Within transition-state theory on r2SCAN+rVV10 (no better than guessing on published processes), the initial uptake of (1,3-cyclohexadiene)(p-cymene)ruthenium with no inhibitor on Cu₂O(100) model of Cu native oxide with 5.6 bridging OH nm⁻² compared with amorphous SiO₂ with 4.1 OH nm⁻² (p_precursor = 10 Pa) (remark: this method missed its lab check on sticking probabilities; first steps on ideal surfaces, not a film's selectivity; one patch of a glass that a learned potential made; the limits are for a further step that takes 1 s or no time; the slab has a lower form; this approach missed its lab check on selectivity; uptake on SiO2 may be too low; uptake on oxidised Cu is rough) is found to have a lower limit of log10 of the uptake rate on oxidised Cu over that on SiO2 (150 °C) of -6.9, a lower limit of log10 of the uptake rate on oxidised Cu over that on SiO2 (250 °C) of -5.4 and a lower limit of log10 of the uptake rate on oxidised Cu over that on SiO2 (350 °C) of -4.3.